Within transition-state theory with Eckart tunneling on ωB97M-V//ωB97X-D3(BJ), the gas-phase oxidative addition Ru(CH3)Cp(CO) + CH3OH → RuH(CH3O)(CH3)Cp(CO) (remark: this method missed its lab check on rates; may be far slower at low pressure) is found to have a base-10 logarithm of the high-pressure-limit probability of reaction per collision at 100 °C of -11.6, a base-10 logarithm of the high-pressure-limit probability of reaction per collision at 200 °C of -10.5, a base-10 logarithm of the high-pressure-limit probability of reaction per collision at 300 °C of -9.7 and a base-10 logarithm of the high-pressure-limit probability of reaction per collision at 400 °C of -9.1.

a C dangling bond (backed by three C, a C on a Si site of the top layer) with added S near the interface of SiO2 on the polar faces of 4H-SiC (model 4) (1.1 Å inside 4H-SiC from interface 1, SiO<sub>2</sub>/4H-SiC on the (0001) Si face) was studied in HISS (remark: one site in one model; the site was built around H, so may be tight; a lower structure may be missing; a nearby site is lower; a lower state of another sort isn't counted; its depth differs with its charge; not checked against measurements), where its E<sub>bind</sub> of S (isolated-atom reference, positive = stable against loss of the atom), same charge +1 with and without the atom equals 0.57 eV and its energy required to remove the bound S as a free atom when the Fermi level lies at the 4H-SiC valence band maximum (VBM) equals 0.57 eV.

Within HSE06+D3(BJ)//r2SCAN+rVV10, 2-atom Ru cluster on α-SiO<sub>2</sub>(101) (cristobalite) with a surface Cl density of 4.9 nm⁻² (lowest-energy isomer identified, without surface reaction) (remark: the same calculation in r2SCAN+rVV10 missed its lab check; rests on an intact structure that is metastable against reacting with the surface; the flat form may be barely stable, or a saddle; its magnetic state differs between methods) is found to have an E<sub>b</sub>/n relative to isolated gas-phase atoms (positive = bound) of 1.40 eV.

Within r2SCAN+rVV10, the reaction Si-N + HCl → Si-Cl + H-N of one molecule with one Si-N bond in hydrogenated silicon-rich silicon nitride (SRN, a-SiN:H, H atomic fraction 13%) represented by Si<sub>52</sub>N<sub>56</sub>H<sub>16</sub> (attack on Si with 3 N and 1 Si neighbours at one 1.76 Å bond chosen for a low-lying transition state, the departing N joined to 3 Si at 106° and 117° to the bond) (remark: this method missed its lab check on reaction energies; the glass is a bond-switching model; the attacked bond doesn't fully break) is found to have a net reaction energy E<sub>rxn</sub> (reference: molecule in vacuum and empty glass matrix, negative values favorable) of -0.38 eV.